Relaxed structures from a DFT study of Cl substituting for Ni at the coincidence interface of Si-terminated NiSi2(111) with Si-terminated 3C-SiC(111)

They can include metastable forms and reference structures, such as a clean host or a free molecule. Learned potentials proposed many of the starting structures, and made any amorphous part.

A periodic cell (C52ClNi35Si124), relaxed in r2SCAN with the first 53 atoms held:
212
Lattice="11.424 0 0 -5.712 9.8935 0 0 0 22.908" pbc="T T T"
Ni 3.898 2.085 0.01
Ni 7.672 2.325 0.01
Ni 5.577 5.473 0.01
Ni 0.246 2.235 0.47
Ni -3.891 8.561 0.47
Ni 3.656 8.981 0.47
Ni -1.801 5.4 0.63
Ni 1.938 5.625 0.63
Ni -0.126 8.751 0.63
Si 2.005 0.93 0.915
Si 9.618 1.262 0.915
Si 5.524 7.69 0.915
Si 5.745 1.11 0.989
Si 3.809 4.361 0.989
Si 7.593 4.412 0.989
Si 0.129 4.414 1.189
Si -1.945 7.572 1.189
Si 1.827 7.79 1.189
Si -5.708 9.89 19.834
Si 3.042 0.821 20.099
Si 6.178 1.5 20.095
Si 9.194 2.215 20.099
Si 0.776 2.957 20.073
Si 3.931 3.791 20.095
Si 7.038 4.592 20.095
Si -1.379 5.365 20.126
Si 1.758 6.009 20.126
Si 4.911 6.846 20.099
Si -3.531 7.741 20.073
Si -0.368 8.403 20.126
Si 2.766 9.079 20.073
C 9.785 0.465 20.57
C 1.231 1.185 20.57
C 6.131 8.233 20.57
C 4.431 2.074 20.747
C 7.415 2.792 20.747
C -1.005 3.548 20.674
C 2.133 4.172 20.678
C 5.301 5.017 20.747
C -3.157 5.958 20.678
C 0.004 6.592 20.711
C 3.144 7.24 20.674
C -2.128 8.987 20.674
C 1.035 9.646 20.678
Si -5.708 9.89 22.236
Si 5.716 3.294 22.285
Si -1.512 3.404 22.504
Si 1.989 3.573 22.499
Si -3.604 6.383 22.499
Si 3.522 6.873 22.504
Si -1.999 9.499 22.504
Si 1.626 9.821 22.499
Si 0.004 6.592 22.613
Si 3.795 2.133 2.433
Si 7.594 2.189 2.414
Si 5.66 5.451 2.404
Si 0.001 2.141 2.679
Si -3.867 8.685 2.679
Si 3.755 8.76 2.681
Si -1.906 5.431 2.804
Si 1.882 5.5 2.811
Si -0.07 8.726 2.816
Ni 1.944 1.008 3.35
Ni 5.696 1.096 3.337
Ni 9.426 1.104 3.329
Ni 3.813 4.32 3.331
Ni 7.519 4.352 3.307
Ni 5.64 7.548 3.361
Ni 0.005 4.333 3.51
Ni -1.979 7.622 3.538
Ni 1.868 7.687 3.551
Si 5.647 9.814 4.043
Si 1.912 3.203 4.098
Si 5.681 3.247 4.092
Si 9.467 3.263 4.094
Si 3.752 6.54 4.201
Si 7.551 6.507 4.207
Si -1.916 9.823 4.19
Si 1.849 9.876 4.213
Si -0.041 6.543 4.253
Si 7.559 4.296 5.641
Si 1.849 0.953 5.686
Si 5.636 1.027 5.676
Si 9.412 0.978 5.686
Si 3.762 4.337 5.66
Si 5.653 7.554 5.716
Si -0.038 4.296 5.779
Si -1.973 7.581 5.825
Si 1.855 7.67 5.839
Ni 9.467 3.196 6.344
Ni 5.593 9.749 6.307
Ni 1.89 3.18 6.368
Ni 5.65 3.219 6.384
Ni -0.039 6.513 6.526
Ni 3.714 6.541 6.531
Ni -1.945 9.755 6.518
Ni 7.626 6.42 6.551
Ni 1.752 9.825 6.588
Si -0.038 2.012 7.137
Si 3.776 2.082 7.103
Si 7.566 2.159 7.149
Si 5.632 5.399 7.131
Si 1.843 5.353 7.222
Si -3.972 8.7 7.238
Si -1.895 5.358 7.506
Si -0.089 8.666 7.451
Si 3.725 8.797 7.46
Si 9.546 3.126 8.608
Si 1.933 3.096 8.653
Si 5.583 3.251 8.72
Si -0.09 6.504 8.837
Si 7.401 0.028 8.947
Si 7.513 6.4 8.896
Si 3.541 6.654 8.891
Si -2.082 9.675 8.855
Ni 3.814 2.02 9.329
Ni 5.409 5.438 9.32
Ni 0.021 2.023 9.398
Ni 7.561 2.329 9.367
Ni 1.799 5.293 9.482
Ni -4.147 8.661 9.495
Ni -0.298 8.56 9.935
Ni 3.391 8.878 9.987
Si 3.727 4.168 10.235
Si 7.192 4.393 10.239
Si 2.066 0.955 10.279
Si 5.679 1.108 10.263
Si 5.339 7.451 10.322
Si 9.351 1.396 10.362
Si -2.364 7.619 10.355
Si 5.535 9.838 10.354
Si 0.549 3.806 10.525
Si 1.665 7.42 10.491
Cl -1.461 4.899 10.835
Si -0.398 8.418 12.416
Si 2.734 9.096 12.499
Si 2.998 0.835 12.565
Si 6.132 1.499 12.56
Si 9.254 2.21 12.636
Si 3.955 3.884 12.584
Si 7.075 4.559 12.605
Si 1.787 6.207 12.584
Si 4.946 6.91 12.607
Si -3.378 7.641 12.585
Si 0.023 0.03 12.67
Si 0.875 3.148 12.725
Si -1.308 5.324 12.889
C 0.941 9.623 13.13
C 4.368 2.079 13.152
C 7.481 2.763 13.175
C 2.217 4.412 13.23
C 5.326 5.108 13.184
C -0.003 6.631 13.191
C 3.174 7.367 13.22
C 6.274 8.152 13.22
C -2.137 8.966 13.155
C 9.691 0.472 13.272
C 1.294 1.354 13.251
C -0.898 3.545 13.313
C -3.055 5.848 13.26
Si 0.916 9.634 15.048
Si 9.676 0.488 15.125
Si 1.322 1.314 15.122
Si 4.394 2.057 15.069
Si 7.479 2.78 15.092
Si 2.215 4.368 15.119
Si 5.302 5.096 15.094
Si -3.068 5.856 15.148
Si 0.02 6.632 15.105
Si 3.129 7.362 15.092
Si 6.22 8.138 15.098
Si -2.15 8.927 15.055
Si -0.883 3.546 15.171
C 4.871 0.28 15.672
C 7.918 1.005 15.701
C -0.448 1.785 15.709
C 2.643 2.58 15.703
C 5.724 3.31 15.688
C 8.783 4.065 15.729
C 0.44 4.847 15.718
C 3.548 5.599 15.72
C 6.618 6.361 15.721
C -1.734 7.142 15.701
C 1.355 7.867 15.691
C 4.439 8.609 15.681
C -3.898 9.428 15.665
Si 4.429 8.599 17.547
Si -3.911 9.423 17.538
Si 4.854 0.272 17.581
Si 7.916 0.993 17.592
Si -0.459 1.779 17.566
Si 2.63 2.563 17.595
Si 5.721 3.303 17.595
Si 8.783 4.058 17.617
Si 0.428 4.833 17.613
Si 3.539 5.587 17.609
Si 6.622 6.362 17.607
Si -1.734 7.14 17.603
Si 1.348 7.856 17.597
C 0.021 0 18.019
C 3.099 0.805 18.185
C 6.16 1.524 18.202
C 9.201 2.27 18.198
C 0.838 3.045 18.182
C 3.964 3.817 18.207
C 7.04 4.571 18.21
C -1.335 5.353 18.22
C 1.768 6.07 18.222
C 4.875 6.834 18.202
C -3.484 7.667 18.179
C -0.399 8.393 18.214
C 2.685 9.097 18.176

A periodic cell (C52ClNi35Si124), relaxed in r2SCAN with the first 53 atoms held:
212
Lattice="11.424 0 0 -5.712 9.8935 0 0 0 22.908" pbc="T T T"
Ni 3.898 2.085 0.01
Ni 7.672 2.325 0.01
Ni 5.577 5.473 0.01
Ni 0.246 2.235 0.47
Ni -3.891 8.561 0.47
Ni 3.656 8.981 0.47
Ni -1.801 5.4 0.63
Ni 1.938 5.625 0.63
Ni -0.126 8.751 0.63
Si 2.005 0.93 0.915
Si 9.618 1.262 0.915
Si 5.524 7.69 0.915
Si 5.745 1.11 0.989
Si 3.809 4.361 0.989
Si 7.593 4.412 0.989
Si 0.129 4.414 1.189
Si -1.945 7.572 1.189
Si 1.827 7.79 1.189
Si -5.708 9.89 19.834
Si 3.042 0.821 20.099
Si 6.178 1.5 20.095
Si 9.194 2.215 20.099
Si 0.776 2.957 20.073
Si 3.931 3.791 20.095
Si 7.038 4.592 20.095
Si -1.379 5.365 20.126
Si 1.758 6.009 20.126
Si 4.911 6.846 20.099
Si -3.531 7.741 20.073
Si -0.368 8.403 20.126
Si 2.766 9.079 20.073
C 9.785 0.465 20.57
C 1.231 1.185 20.57
C 6.131 8.233 20.57
C 4.431 2.074 20.747
C 7.415 2.792 20.747
C -1.005 3.548 20.674
C 2.133 4.172 20.678
C 5.301 5.017 20.747
C -3.157 5.958 20.678
C 0.004 6.592 20.711
C 3.144 7.24 20.674
C -2.128 8.987 20.674
C 1.035 9.646 20.678
Si -5.708 9.89 22.236
Si 5.716 3.294 22.285
Si -1.512 3.404 22.504
Si 1.989 3.573 22.499
Si -3.604 6.383 22.499
Si 3.522 6.873 22.504
Si -1.999 9.499 22.504
Si 1.626 9.821 22.499
Si 0.004 6.592 22.613
Si 3.844 2.191 2.418
Si 7.657 2.243 2.426
Si 5.714 5.512 2.427
Si 0.082 2.23 2.695
Si -3.797 8.789 2.696
Si 3.811 8.849 2.69
Si -1.808 5.516 2.825
Si 1.932 5.56 2.814
Si -0.01 8.794 2.818
Ni 5.753 1.155 3.312
Ni 3.857 4.378 3.317
Ni 7.633 4.426 3.305
Ni 2.026 1.136 3.397
Ni 9.511 1.199 3.367
Ni 5.69 7.638 3.383
Ni 1.923 7.746 3.549
Ni 0.083 4.414 3.583
Ni -1.898 7.715 3.576
Si 5.756 3.326 3.991
Si 0.04 0.029 4.061
Si 3.86 0.031 4.236
Si 7.634 0.064 4.161
Si -1.855 3.344 4.19
Si -3.806 6.599 4.188
Si 3.807 6.591 4.195
Si 1.987 3.315 4.252
Si 0.028 6.626 4.328
Si 5.733 1.167 5.649
Si 7.742 4.453 5.642
Si 9.564 1.15 5.715
Si 3.88 4.435 5.653
Si 5.733 7.705 5.731
Si 1.972 1.166 5.771
Si 1.917 7.745 5.837
Si 0.109 4.429 5.878
Si -1.894 7.769 5.873
Ni 5.845 3.392 6.218
Ni 0.059 0.039 6.325
Ni 7.585 0.033 6.463
Ni -1.784 3.354 6.526
Ni -3.735 6.592 6.534
Ni 3.784 6.626 6.527
Ni 3.869 0.075 6.596
Ni 2.036 3.413 6.633
Ni 0.01 6.649 6.661
Si 7.676 2.273 7.07
Si 5.734 5.512 7.1
Si 3.976 2.305 7.235
Si -3.886 8.795 7.341
Si 3.909 8.902 7.258
Si 0.121 2.151 7.364
Si -1.871 5.506 7.409
Si 0.006 8.845 7.447
Si 1.891 5.613 7.492
Si 5.752 3.312 8.548
Si 7.647 0.057 8.732
Si -1.736 3.299 8.854
Si 7.534 6.404 8.887
Si 3.699 6.768 8.863
Si -2.117 9.664 8.888
Si 2.047 3.531 8.974
Si -0.099 6.676 9.005
Ni 7.653 2.262 9.275
Ni 5.518 5.385 9.3
Ni 3.794 8.987 9.547
Ni 0.288 2.277 9.708
Ni -4.014 8.494 9.666
Ni -1.889 5.378 9.784
Ni -0.211 8.815 9.879
Ni 1.82 5.902 9.956
Si 2.172 0.947 10.244
Si 7.42 4.338 10.246
Si 9.499 1.421 10.318
Cl 4.586 2.233 10.343
Si 3.674 4.61 10.319
Si 5.464 7.424 10.327
Si -5.707 9.887 10.324
Si 0.126 4.428 10.446
Si -2.106 7.553 10.43
Si 6.251 0.972 10.497
Si 1.903 8.127 10.464
Si -1.343 5.289 12.445
Si 1.763 6.047 12.425
Si -0.461 8.4 12.467
Si 2.975 0.808 12.568
Si 9.215 2.162 12.601
Si 0.774 3.091 12.556
Si 3.915 3.874 12.603
Si 7.057 4.519 12.579
Si 4.91 6.874 12.591
Si -3.424 7.637 12.566
Si 2.575 9.007 12.635
Si 6.166 1.44 12.735
Si 5.695 9.875 12.652
C -0.013 6.588 13.062
C 9.62 0.4 13.223
C 1.245 1.318 13.209
C 4.359 2.049 13.174
C 7.477 2.736 13.212
C -0.969 3.515 13.181
C 2.142 4.309 13.183
C 5.306 5.075 13.178
C -3.067 5.824 13.153
C 3.108 7.268 13.179
C 6.228 8.12 13.212
C -2.188 8.948 13.177
C 0.858 9.565 13.287
Si -0.008 6.582 15.013
Si 9.637 0.449 15.1
Si 1.285 1.292 15.086
Si 4.367 2.03 15.092
Si 7.472 2.761 15.11
Si -0.925 3.538 15.067
Si 2.162 4.307 15.077
Si 5.288 5.065 15.086
Si -3.065 5.83 15.066
Si 3.082 7.298 15.069
Si 6.188 8.106 15.089
Si -2.186 8.903 15.066
Si 0.864 9.586 15.14
C 4.827 0.254 15.713
C 7.894 0.974 15.716
C -0.488 1.769 15.657
C 2.61 2.545 15.697
C 5.709 3.284 15.694
C 8.771 4.054 15.701
C 0.401 4.812 15.669
C 3.514 5.545 15.692
C 6.613 6.331 15.692
C -1.748 7.112 15.659
C 1.322 7.807 15.694
C 4.399 8.566 15.657
C -3.936 9.405 15.656
Si -0.482 1.77 17.532
Si 4.407 8.575 17.533
Si -3.936 9.409 17.531
Si 4.828 0.256 17.603
Si 7.905 0.975 17.601
Si 2.608 2.545 17.589
Si 5.71 3.288 17.597
Si 8.778 4.052 17.597
Si 0.406 4.813 17.582
Si 3.52 5.559 17.592
Si 6.617 6.344 17.586
Si -1.744 7.118 17.578
Si 1.329 7.817 17.594
C 5.709 9.883 18.007
C 3.076 0.792 18.192
C 6.147 1.51 18.208
C 9.19 2.263 18.192
C 0.819 3.03 18.17
C 3.951 3.798 18.204
C 7.034 4.558 18.204
C -1.344 5.34 18.212
C 1.753 6.042 18.216
C 4.863 6.813 18.187
C -3.493 7.654 18.168
C -0.413 8.373 18.213
C 2.668 9.074 18.174

A periodic cell (C52ClNi35Si124), relaxed in r2SCAN with the first 53 atoms held:
212
Lattice="11.424 0 0 -5.712 9.8935 0 0 0 22.908" pbc="T T T"
Ni 3.898 2.085 0.01
Ni 7.672 2.325 0.01
Ni 5.577 5.473 0.01
Ni 0.246 2.235 0.47
Ni -3.891 8.561 0.47
Ni 3.656 8.981 0.47
Ni -1.801 5.4 0.63
Ni 1.938 5.625 0.63
Ni -0.126 8.751 0.63
Si 2.005 0.93 0.915
Si 9.618 1.262 0.915
Si 5.524 7.69 0.915
Si 5.745 1.11 0.989
Si 3.809 4.361 0.989
Si 7.593 4.412 0.989
Si 0.129 4.414 1.189
Si -1.945 7.572 1.189
Si 1.827 7.79 1.189
Si -5.708 9.89 19.834
Si 3.042 0.821 20.099
Si 6.178 1.5 20.095
Si 9.194 2.215 20.099
Si 0.776 2.957 20.073
Si 3.931 3.791 20.095
Si 7.038 4.592 20.095
Si -1.379 5.365 20.126
Si 1.758 6.009 20.126
Si 4.911 6.846 20.099
Si -3.531 7.741 20.073
Si -0.368 8.403 20.126
Si 2.766 9.079 20.073
C 9.785 0.465 20.57
C 1.231 1.185 20.57
C 6.131 8.233 20.57
C 4.431 2.074 20.747
C 7.415 2.792 20.747
C -1.005 3.548 20.674
C 2.133 4.172 20.678
C 5.301 5.017 20.747
C -3.157 5.958 20.678
C 0.004 6.592 20.711
C 3.144 7.24 20.674
C -2.128 8.987 20.674
C 1.035 9.646 20.678
Si -5.708 9.89 22.236
Si 5.716 3.294 22.285
Si -1.512 3.404 22.504
Si 1.989 3.573 22.499
Si -3.604 6.383 22.499
Si 3.522 6.873 22.504
Si -1.999 9.499 22.504
Si 1.626 9.821 22.499
Si 0.004 6.592 22.613
Si 3.832 2.181 2.421
Si 7.622 2.227 2.401
Si 5.693 5.478 2.412
Si 0.041 2.212 2.685
Si -3.804 8.751 2.693
Si 3.772 8.824 2.679
Si -1.855 5.47 2.821
Si 1.917 5.536 2.818
Si -0.015 8.784 2.821
Ni 5.736 1.159 3.333
Ni 9.448 1.186 3.339
Ni 3.853 4.357 3.345
Ni 7.575 4.374 3.316
Ni 5.673 7.598 3.339
Ni 2.003 1.105 3.368
Ni 0.044 4.385 3.571
Ni -1.901 7.671 3.557
Ni 1.907 7.728 3.581
Si 11.396 0.009 3.945
Si 5.728 3.304 4.124
Si 3.858 0.006 4.183
Si 7.598 0.043 4.21
Si -1.902 3.316 4.194
Si 1.963 3.297 4.2
Si 7.601 6.536 4.163
Si 3.793 6.569 4.202
Si 0.033 6.58 4.325
Si 5.71 1.135 5.679
Si 9.46 1.11 5.704
Si 1.936 1.17 5.705
Si 7.657 4.35 5.662
Si 3.86 4.416 5.7
Si 5.69 7.641 5.655
Si -1.782 7.626 5.836
Si 0.055 4.362 5.865
Si 1.928 7.715 5.88
Ni 11.376 0.036 6.149
Ni 5.75 3.321 6.429
Ni -1.853 3.292 6.532
Ni -3.669 6.472 6.489
Ni -1.851 9.87 6.528
Ni 7.511 0.002 6.56
Ni 1.983 3.359 6.552
Ni 3.813 6.599 6.55
Ni 0.057 6.563 6.689
Si -3.783 8.763 6.663
Si 3.88 2.203 7.193
Si 7.637 2.222 7.193
Si 5.756 5.515 7.198
Si 0.072 2.097 7.266
Si 3.807 8.877 7.326
Si -1.801 5.403 7.481
Si 1.956 5.509 7.458
Si -0.024 8.749 7.484
Cl -4.778 8.762 8.452
Si 5.803 3.375 8.786
Si 3.855 0.04 8.891
Si 7.496 0.006 8.927
Si -1.73 3.188 8.882
Si 2.036 3.332 8.91
Si -3.6 6.361 8.906
Si 3.803 6.667 8.892
Si 0.015 6.547 9.062
Ni 7.651 2.229 9.401
Ni 3.967 2.28 9.399
Ni 5.776 5.549 9.427
Ni 0.222 2.054 9.562
Ni 3.647 8.895 9.706
Ni 1.979 5.594 9.837
Ni -0.226 8.694 9.927
Ni -1.677 5.241 9.953
Si 2.258 1.018 10.308
Si 5.763 1.177 10.287
Si 7.585 4.343 10.315
Si 3.948 4.379 10.299
Si -2.239 7.562 10.348
Si 9.483 1.306 10.36
Si 0.273 4.16 10.45
Si 5.353 7.461 10.517
Si 1.821 7.833 10.494
Si 5.702 9.827 10.484
Si -1.362 5.302 12.426
Si -0.41 8.408 12.43
Si 1.785 6.078 12.477
Si 3.004 0.813 12.579
Si 6.119 1.484 12.601
Si 9.221 2.17 12.607
Si 0.812 3.123 12.601
Si 3.963 3.856 12.603
Si 7.074 4.543 12.606
Si -3.413 7.63 12.559
Si 2.621 9.011 12.608
Si 11.416 -0.001 12.745
Si 4.884 6.871 12.689
C -0.007 6.586 13.057
C 1.273 1.339 13.227
C 4.365 2.056 13.176
C 7.463 2.736 13.183
C -0.956 3.533 13.18
C 2.194 4.328 13.191
C 5.321 5.076 13.213
C -3.057 5.839 13.184
C 3.107 7.287 13.24
C -2.158 8.94 13.161
C 0.887 9.614 13.192
C 9.626 0.415 13.263
C 6.24 8.124 13.254
Si -0.002 6.59 15.008
Si 9.64 0.462 15.125
Si 1.304 1.307 15.102
Si 4.381 2.039 15.087
Si 7.468 2.761 15.094
Si -0.916 3.551 15.066
Si 2.19 4.323 15.088
Si 5.3 5.07 15.111
Si -3.055 5.838 15.079
Si 3.084 7.317 15.106
Si 6.204 8.111 15.118
Si -2.167 8.905 15.053
Si 0.88 9.616 15.088
C 4.844 0.263 15.694
C 7.896 0.986 15.716
C -0.476 1.782 15.664
C 2.628 2.557 15.705
C 5.716 3.288 15.702
C 8.774 4.054 15.697
C 0.417 4.822 15.666
C 3.527 5.56 15.715
C 6.624 6.336 15.714
C -1.738 7.118 15.665
C 1.319 7.835 15.682
C 4.409 8.578 15.679
C -3.916 9.416 15.661
Si -0.474 1.778 17.536
Si 4.414 8.584 17.545
Si -3.923 9.416 17.535
Si 4.838 0.26 17.593
Si 7.905 0.981 17.599
Si 2.618 2.552 17.593
Si 5.716 3.29 17.601
Si 8.78 4.052 17.594
Si 0.413 4.82 17.58
Si 3.526 5.567 17.604
Si 6.624 6.348 17.598
Si -1.737 7.123 17.579
Si 1.327 7.834 17.588
C -5.706 9.891 18.01
C 3.086 0.797 18.192
C 6.151 1.512 18.21
C 9.194 2.265 18.192
C 0.827 3.037 18.172
C 3.957 3.804 18.21
C 7.039 4.56 18.209
C -1.34 5.343 18.211
C 1.755 6.053 18.215
C 4.869 6.819 18.197
C -3.487 7.659 18.173
C -0.411 8.38 18.214
C 2.671 9.082 18.176

A slab (C52ClNi35Si124), relaxed in r2SCAN with the first 53 atoms held:
212
Lattice="11.424 0 0 -5.712 9.8935 0 0 0 33.66" pbc="T T F"
Si -5.708 9.89 13.763
Si 3.042 0.821 14.028
Si 6.178 1.5 14.024
Si 9.194 2.215 14.028
Si 0.776 2.957 14.002
Si 3.931 3.791 14.024
Si 7.038 4.592 14.024
Si 4.911 6.846 14.028
Si -3.531 7.741 14.002
Si 2.766 9.078 14.002
Si -1.379 5.365 14.056
Si 1.758 6.009 14.056
Si -0.368 8.403 14.056
C 9.785 0.465 14.499
C 1.231 1.185 14.499
C 6.131 8.232 14.499
C -1.005 3.548 14.603
C 2.133 4.172 14.607
C -3.157 5.958 14.607
C 0.004 6.592 14.64
C 3.144 7.24 14.603
C -2.128 8.987 14.603
C 1.035 9.646 14.607
C 4.431 2.074 14.676
C 7.415 2.792 14.676
C 5.301 5.017 14.676
Si 5.716 3.294 16.214
Si -5.708 9.89 16.165
Si -1.512 3.404 16.433
Si 1.989 3.573 16.428
Si -3.604 6.382 16.428
Si 3.522 6.873 16.433
Si -1.999 9.499 16.433
Si 1.626 9.821 16.428
Si 0.004 6.592 16.542
Ni 3.898 2.085 16.847
Ni 7.672 2.324 16.847
Ni 5.577 5.473 16.847
Ni 0.246 2.234 17.307
Ni -3.891 8.561 17.307
Ni 3.656 8.981 17.307
Ni -1.802 5.4 17.468
Ni 1.938 5.625 17.468
Ni -0.126 8.751 17.468
Si 2.005 0.93 17.752
Si 5.745 1.109 17.826
Si 9.618 1.262 17.752
Si 3.809 4.361 17.826
Si 7.593 4.412 17.826
Si 5.524 7.69 17.752
Si 0.129 4.414 18.026
Si -1.945 7.572 18.026
Si 1.827 7.79 18.026
Cl -1.319 5.357 4.439
Si 0.006 0 6.501
Si 3.083 0.757 6.507
Si 6.155 1.517 6.525
Si 9.227 2.287 6.509
Si 0.885 3.052 6.505
Si 3.959 3.802 6.522
Si 7.041 4.559 6.527
Si -1.316 5.331 6.511
Si 1.752 6.082 6.509
Si 4.835 6.839 6.506
Si -3.509 7.599 6.505
Si -0.43 8.364 6.509
Si 2.635 9.126 6.504
C 9.666 0.503 7.078
C 1.321 1.274 7.079
C 4.395 2.024 7.107
C 7.473 2.783 7.112
C -0.88 3.571 7.083
C 2.199 4.315 7.101
C 5.282 5.069 7.107
C -3.055 5.827 7.105
C -0.009 6.582 7.102
C 3.072 7.346 7.084
C 6.156 8.114 7.077
C -2.19 8.869 7.079
C 0.881 9.63 7.104
Si 9.664 0.496 8.979
Si 1.319 1.275 8.979
Si 4.394 2.026 9.011
Si 7.473 2.783 9.015
Si -0.882 3.556 8.988
Si 2.194 4.315 9.006
Si 5.281 5.071 9.011
Si -3.065 5.834 9.009
Si 0.003 6.592 9.007
Si 3.075 7.341 8.985
Si 6.163 8.114 8.978
Si -2.184 8.875 8.984
Si 0.881 9.627 9.007
C 4.838 0.248 9.614
C 7.91 0.998 9.611
C -0.453 1.784 9.561
C 2.631 2.542 9.61
C 5.715 3.293 9.624
C 8.791 4.057 9.619
C 0.433 4.819 9.618
C 3.518 5.576 9.615
C 6.607 6.343 9.607
C -1.746 7.107 9.619
C 1.323 7.848 9.614
C 4.395 8.602 9.563
C -3.934 9.392 9.562
Si -0.465 1.776 11.446
Si 4.409 8.594 11.447
Si -3.933 9.407 11.446
Si 4.837 0.254 11.516
Si 7.914 0.986 11.508
Si 2.618 2.545 11.508
Si 5.715 3.294 11.522
Si 8.787 4.053 11.518
Si 0.421 4.815 11.521
Si 3.523 5.575 11.517
Si 6.616 6.352 11.507
Si -1.744 7.12 11.521
Si 1.334 7.841 11.52
C -5.708 9.89 11.931
C 3.082 0.79 12.111
C 6.154 1.511 12.128
C 9.201 2.265 12.112
C 0.831 3.031 12.1
C 3.953 3.806 12.129
C 7.04 4.565 12.129
C -1.336 5.341 12.146
C 1.758 6.057 12.145
C 4.864 6.827 12.111
C -3.494 7.657 12.1
C -0.41 8.378 12.145
C 2.674 9.088 12.099
Si 3.835 2.167 19.267
Si 7.634 2.228 19.264
Si 5.682 5.487 19.266
Si 0.054 2.201 19.524
Si -3.821 8.746 19.525
Si 3.779 8.828 19.528
Si -1.873 5.468 19.664
Si 1.918 5.525 19.663
Si -0.03 8.782 19.664
Ni 1.986 1.079 20.201
Ni 5.742 1.161 20.19
Ni 9.5 1.177 20.199
Ni 3.851 4.334 20.191
Ni 7.55 4.387 20.187
Ni 5.663 7.632 20.197
Ni 0.036 4.368 20.394
Ni -1.937 7.679 20.393
Ni 1.904 7.726 20.4
Si -5.71 9.892 20.913
Si 3.844 0.012 21.038
Si 7.624 0.058 21.023
Si 1.953 3.26 21.036
Si 9.492 3.324 21.044
Si 3.806 6.555 21.027
Si 7.569 6.567 21.038
Si 5.716 3.297 21.057
Si -0.006 6.588 21.117
Si 1.949 1.101 22.55
Si 9.505 1.135 22.549
Si 5.712 7.655 22.548
Si 5.728 1.138 22.551
Si 3.845 4.363 22.553
Si 7.589 4.387 22.55
Si 0.017 4.383 22.673
Si -1.91 7.689 22.673
Si 1.904 7.697 22.678
Ni -5.705 9.892 23.231
Ni 7.615 0.03 23.349
Ni 3.816 6.557 23.345
Ni 3.844 0.022 23.36
Ni 1.947 3.283 23.365
Ni 5.718 3.295 23.411
Ni 9.499 3.327 23.375
Ni -0.011 6.582 23.433
Ni 7.61 6.567 23.374
Si 0 2.192 24.083
Si -3.807 8.795 24.08
Si 3.819 8.792 24.069
Si 3.825 2.196 24.18
Si 7.624 2.206 24.172
Si 1.913 5.481 24.153
Si 5.714 5.492 24.17
Si 0.016 8.802 24.152
Si -1.912 5.502 24.302
Si -5.71 9.888 25.636
Si 3.828 -0.001 25.742
Si 7.618 0.013 25.714
Si 1.919 3.299 25.745
Si 3.82 6.577 25.712
Si 5.73 3.301 25.774
Si -1.915 3.426 25.776
Si -3.703 6.514 25.773
Si -0.094 6.533 25.807
Ni -0.007 2.192 26.347
Ni -3.808 8.782 26.345
Ni 3.819 8.791 26.343
Ni 1.907 5.497 26.426
Ni 5.731 5.502 26.45
Ni 0.014 8.786 26.424
Ni 3.819 2.195 26.465
Ni 7.638 2.203 26.452
Si 1.894 1.085 27.107
Si 9.542 1.074 27.079
Si -0.034 4.396 27.123
Si -1.912 7.657 27.118
Si 1.933 7.702 27.095
Si 5.708 7.715 27.076
Si 5.725 1.094 27.168
Si 3.816 4.397 27.171
Si 7.656 4.414 27.173
